First-principles data

bare Ru(0001), bis(hexafluoroacetylacetonato)copper adsorbed on a full inhibitor layer of aniline (bound by aniline → C6H6N* + ½ H2; 1.9 per nm²), less one molecule per cell,, 1.57 nm² cell by r2SCAN+rVV10 => shortest distance from the molecule's C to the surface's Ru 2.14 Å, shortest distance from the molecule's O to the surface's Ru 2.02 Å, closest Cu···N contact, Cu of the molecule to N of an inhibitor 1.90 Å, h(Cu) of the precursor above the uppermost heavy atom of the unperturbed layer 0.4 Å, net Bader charge on the adsorbed molecule -1.45 e
disordered RuO<sub>2</sub> layer on Ru(0001), with 3.8 OH per nm² (a model of ruthenium's native oxide), tris(acetylacetonato)ruthenium adsorbed, slab cell with a surface area of 1.57 nm² by r2SCAN+rVV10 (remark: one patch of a glass that a learned potential made) => shortest distance from the molecule's C to the surface's Ru 2.29 Å, shortest distance from the molecule's O to the surface's H 1.86 Å, (d<sub>ads</sub> − d<sub>gas</sub>)/d<sub>gas</sub> for the molecule's most stretched C-C bond 5 %, net Bader charge on the adsorbed molecule 0.42 e